Computed values

## CsScTe2 [No. 166]
r²SCAN+rVV10 results
mean surface energy of the equilibrium shape: 0.33 J/m²
flatness of the equilibrium shape: 1
elongation of the equilibrium shape: 1.17
formation energy of a 5 nm particle: -1.378 eV per atom

## GeWO4 [No. 14]
r2SCAN results
mean surface energy of the equilibrium shape: 0.26 J/m²
share of the equilibrium shape on its main form of face: 35 %
formation energy of a 5 nm particle: -1.879 eV per atom

## AgRh2Se4 [No. 12]
r²SCAN+rVV10 results
mean surface energy of the equilibrium shape: 0.86 J/m²
share of the equilibrium shape on its main form of face: 31 %
flatness of the equilibrium shape: 1.17
elongation of the equilibrium shape: 1.04
sphericity of the equilibrium shape: 0.91
formation energy of a 5 nm particle: -0.298 eV per atom

## ZnIn2Te4 [No. 82]
PBEsol results
mean surface energy of the equilibrium shape: 0.39 J/m²
flatness of the equilibrium shape: 1
elongation of the equilibrium shape: 1.04
sphericity of the equilibrium shape: 0.92
formation energy of a 5 nm particle: -0.218 eV per atom

## LiV3N4 [P63/mmc]
r2SCAN results
mean surface energy of the equilibrium shape: 1.73 J/m²
share of the equilibrium shape on its main form of face: 67 %
flatness of the equilibrium shape: 1.36
elongation of the equilibrium shape: 1
sphericity of the equilibrium shape: 0.89
formation energy of a 5 nm particle: -0.976 eV per atom

## CsTi6O6N3 [No. 162]
r2SCAN results
mean surface energy of the equilibrium shape: 0.56 J/m²
share of the equilibrium shape on its main form of face: 54 %
flatness of the equilibrium shape: 2.72
elongation of the equilibrium shape: 1
sphericity of the equilibrium shape: 0.75
formation energy of a 5 nm particle: -2.576 eV per atom

## Ca2LaCu4 [R-3m]
r²SCAN+rVV10 results
mean surface energy of the equilibrium shape: 0.72 J/m²
share of the equilibrium shape on its main form of face: 47 %
flatness of the equilibrium shape: 2.48
elongation of the equilibrium shape: 1
sphericity of the equilibrium shape: 0.83
formation energy of a 5 nm particle: 0.052 eV per atom

## La6NbO12 [No. 148]
r2SCAN results
remark: with most of the surface rearranged
mean surface energy of the equilibrium shape: 0.54 J/m²
share of the equilibrium shape on its main form of face: 84 %
flatness of the equilibrium shape: 1
elongation of the equilibrium shape: 1.31
sphericity of the equilibrium shape: 0.83
formation energy of a 5 nm particle: -3.407 eV per atom

## V2O5 [No. 115]
r2SCAN results
mean surface energy of the equilibrium shape: 0.39 J/m²
share of the equilibrium shape on its main form of face: 62 %
elongation of the equilibrium shape: 1

## Ta5O8 [No. 83]
r²SCAN+rVV10 results
mean surface energy of the equilibrium shape: 1.15 J/m²
share of the equilibrium shape on its main form of face: 64 %
flatness of the equilibrium shape: 1
elongation of the equilibrium shape: 1.51
sphericity of the equilibrium shape: 0.85
formation energy of a 5 nm particle: -2.521 eV per atom

## LiVP [No. 129]
r2SCAN results
mean surface energy of the equilibrium shape: 0.90 J/m²
share of the equilibrium shape on its main form of face: 57 %
flatness of the equilibrium shape: 3
elongation of the equilibrium shape: 1
sphericity of the equilibrium shape: 0.77
formation energy of a 5 nm particle: -0.660 eV per atom

## La3OsSbSiO2Br [P4/nmm]
r²SCAN+rVV10 results
mean surface energy of the equilibrium shape: 0.59 J/m²
share of the equilibrium shape on its main form of face: 67 %
flatness of the equilibrium shape: 4.4
elongation of the equilibrium shape: 1
sphericity of the equilibrium shape: 0.66
formation energy of a 5 nm particle: -2.162 eV per atom

## Cs2HgSiTe4 [No. 2]
r²SCAN+rVV10 results
mean surface energy of the equilibrium shape: 0.20 J/m²
share of the equilibrium shape on its main form of face: 34 %
flatness of the equilibrium shape: 1.25
elongation of the equilibrium shape: 1.89
sphericity of the equilibrium shape: 0.83
formation energy of a 5 nm particle: -0.601 eV per atom

## Ti3Si4Se [No. 119]
r2SCAN results
mean surface energy of the equilibrium shape: 0.46 J/m²
share of the equilibrium shape on its main form of face: 80 %
flatness of the equilibrium shape: 7.98
elongation of the equilibrium shape: 1
sphericity of the equilibrium shape: 0.50
formation energy of a 5 nm particle: -0.643 eV per atom

## BiPtTe [No. 11]
r²SCAN+D4 results
mean surface energy of the equilibrium shape: 0.58 J/m²
share of the equilibrium shape on its main form of face: 36 %
flatness of the equilibrium shape: 1.77
elongation of the equilibrium shape: 1.16
sphericity of the equilibrium shape: 0.86
formation energy of a 5 nm particle: -0.211 eV per atom

## Ti6TlB11 [P-6m2]
r2SCAN results
mean surface energy of the equilibrium shape: 0.72 J/m²
share of the equilibrium shape on its main form of face: 85 %
flatness of the equilibrium shape: 11.98
elongation of the equilibrium shape: 1